Simulation summary

Compound & Space group & Case & Functional & Remark & Lowest plasmon energy ħω_p (highest-conductivity or averaged polarization) [eV] \\
\hline
AgO & Cccm, #66 & - & r²SCAN+rVV10, for the best-conducting or the mean polarisation & - & 1.68 \\
shandite-type Ni$_3$In$_2$S$_2$ & - & - & r²SCAN+rVV10, for the best-conducting or the mean polarisation & above a zero of ε1 at 1.55 eV that is too damped to count & 15.81 \\
ThSb$_2$ & P4/nmm, #129 & - & r²SCAN+rVV10, for the best-conducting or the mean polarisation & - & 15.25 \\
Pt4Al4Si3 & P-43m & - & r²SCAN, for the best-conducting or the mean polarisation & above a zero of ε1 at 3.21 eV that is too damped to count & 18.21 \\
CaTe$_3$ & P4/mmm, #123 & - & r²SCAN+rVV10, for the best-conducting or the mean polarisation & - & 3.21 \\
SrZn$_2$Ga$_2$ & I4/mmm, #139 & - & r²SCAN, for the best-conducting or the mean polarisation & above a zero of ε1 at 1.91 eV that is too damped to count & 12.34 \\
Sr$_3$Pt & Cmcm, #63 & - & r²SCAN, for the best-conducting or the mean polarisation & above a zero of ε1 at 2.97 eV that is too damped to count & 6.52 \\
CaIn$_2$Sn & P4/mmm, #123 & - & r²SCAN, for the best-conducting or the mean polarisation & - & 12.22 \\
LiMgIrSn & F-43m, #216 & - & r²SCAN, for the best-conducting or the mean polarisation & - & 3.28 \\
Ti$_2$Pd$_3$AgIn$_2$ & Pn-3m, #224 & - & r²SCAN, for the best-conducting or the mean polarisation & above a zero of ε1 at 1.47 eV that is too damped to count & 12.33 \\
KNb$_3$S$_6$ & P-3m1, #164 & wavelength: 555, thickness: 200 & r²SCAN, for the best-conducting or the mean polarisation & above a zero of ε1 at 1.28 eV that is too damped to count & 8.22 \\
NaHg & Fd-3m, #227 & - & r²SCAN, for the best-conducting or the mean polarisation & above a zero of ε1 at 1.72 eV that is too damped to count & 6.82 \\